HSE06 on r²SCAN+rVV10 geometries gives an isolated slab with 8 metal-atom layers built from bulk ferroelectric Pca21 Hf0.5Zr0.5O2 in the (101) orientation (polar axis c, Hf and Zr in alternate planes, with 1 × (O replaced by N on the positive face and O replaced by F on the negative face) per 37 Å² cell) (remark: not checked against measurements; the k-mesh can miss a band edge) an ionisation energy (polarization's positive face) of 7.03 eV, an ionisation energy (polarization's negative face) of 7.63 eV, an electron affinity (polarization's positive face) of 2.32 eV, an electron affinity (polarization's negative face) of 2.92 eV and a calculated band gap (counting any surface states) of 4.71 eV.

one-shot HSE06 on r²SCAN+rVV10 orbitals and geometries gives a free-standing (011) film of 8 cation layers cut from polar orthorhombic (Pca21) ZrO2 (polar axis c, with 2 H2O taken up on each face and 1 × (H⁺ taken off on the positive face and H⁺ added on the negative face) per 38 Å² cell) (remark: this method missed its lab check; sensitive to the arrangement of H; the k-mesh can miss a band edge) an ionisation energy (from the bulk band edge, polarization's positive face) of 8.05 eV and an ionisation energy (from the bulk band edge, polarization's negative face) of 6.92 eV.

one-shot HSE06 on r²SCAN+rVV10 orbitals and geometries predicts that a free-standing (101) film of 4 cation layers cut from anatase (I41/amd) TiO2 (2×1 cell, with 2 × (O replaced by 2 F) on each face per 39 Å² cell) (remark: not checked against measurements; the k-mesh can miss a band edge) has an ionisation energy (mean of both faces) of 10.30 eV.

r²SCAN+rVV10 gives a β-Ga2O3(-201) slab in vacuum (6 cation layers, bulk space group C2/m) (indexing cell 12.2 × 3.0 × 5.8 Å, biaxial strain: -2%, adsorbates: none) (remark: not checked against measurements; the k-mesh can miss a band edge) an ionisation energy (mean of both faces) of 8.06 eV, an electron affinity (mean of both faces) of 5.05 eV and a calculated band gap (counting any surface states) of 3.00 eV.

HSE06 on r²SCAN+rVV10 geometries predicts that the 7-cation-layer free-standing (110) slab of NaCl-type AlN (Fm-3m) (pristine surface) (remark: not checked against measurements; the k-mesh can miss a band edge) has an ionisation energy (mean of both faces) of 5.19 eV, an electron affinity (mean of both faces) of 2.92 eV and a calculated band gap (counting any surface states) of 2.27 eV.

r²SCAN+rVV10 predicts that a t-HfO2 (101) slab in vacuum (P42/nmc, 3 cation layers) (indices based on a 3.6 × 3.6 × 5.2 Å unit cell, bare surfaces) (remark: not checked against measurements; the k-mesh can miss a band edge) has an ionisation energy (mean of both faces) of 7.17 eV, an electron affinity (mean of both faces) of 2.35 eV and a calculated band gap (counting any surface states) of 4.82 eV.

one-shot HSE06 on r²SCAN+rVV10 orbitals and geometries predicts that a substrate-free SnO2 film (tetragonal rutile, P42/mnm) with (101) orientation and 6 layers of cations (double-sided NH3 adsorption, 1 per side per 27 Å² cell) (remark: not checked against measurements; sensitive to the arrangement of H; the k-mesh can miss a band edge) has an ionisation energy (mean of both faces) of 5.98 eV.

one-shot HSE06 on r²SCAN+rVV10 orbitals and geometries predicts that an unsupported 6-cation-layer HfO2 (-111) slab cleaved from the monoclinic P21/c phase (2×1 cell, bare, doped with 1 Si for Hf per 87 Å² cell, dopants in the middle layers) (remark: not checked against measurements; the k-mesh can miss a band edge) has an ionisation energy (face with the higher vacuum level) of 7.61 eV, an ionisation energy (face with the lower vacuum level) of 7.37 eV, an electron affinity (face with the higher vacuum level) of 2.38 eV, an electron affinity (face with the lower vacuum level) of 2.15 eV and a calculated band gap (counting any surface states) of 5.23 eV.